Calculated properties

TiNb2C3 (C2/m); DFT (r2SCAN); shear modulus 212 GPa; Young's modulus 514 GPa